DFT results

Calculations on N on B's site in h-BN (space group P63/mmc) (at the measured lattice, charge +1, spin 1/2, about D3h symmetry, nucleus: N with 3 B at 1.42 to 1.46 Å, 2.89 Å from the atom with the most spin, mean of 3 alike) with r²SCAN on HSE06 geometries yield a quadrupole coupling eQVzz/h of ¹⁴N of 0.13 MHz and a net spin on the atom (in its Voronoi cell) of 0.026 electrons.
Calculations on a pair made of substitutional As on the N site and substitutional Ca on the Ga site in wurtzite GaN (space group P63mc) (charge 0, spin 1/2, about C3v symmetry, nucleus: N with 3 Ga at 1.88 to 1.91 Å and 1 Ca at 2.19 Å, 3.52 Å from the atom with the most spin, mean of 3 alike) with r²SCAN on HSE06 geometries yield a quadrupole coupling eQVzz/h of ¹⁴N of -2.94 MHz and a net spin on the atom (in its Voronoi cell) of 0.025 electrons.
With r²SCAN on HSE06 geometries, we obtain for a pair made of substitutional Mg on the Al site and substitutional Zn on the Al site in wurtzite AlN (charge +1, spin 3/2, about C1 symmetry, nucleus: N with 3 Al at 1.89 to 1.92 Å and 1 Zn at 2.07 Å, 6.12 Å from the atom with the most spin) (remark: the ground state is unsure) a quadrupole coupling eQVzz/h of ¹⁴N of 3.93 MHz and a net spin on the atom (in its Voronoi cell) of 0.431 electrons.
Calculations on a pair made of substitutional Hf on the Si site and substitutional Mg on the Si site in beta-Si3N4 (charge -1, spin 1/2, about Cs symmetry, nucleus: N with 3 Si at 1.72 to 1.74 Å, 2.73 Å from the atom with the most spin, mean of 2 alike) with r²SCAN on HSE06 geometries yield a quadrupole coupling eQVzz/h of ¹⁴N of -2.21 MHz and a net spin on the atom (in its Voronoi cell) of 0.020 electrons.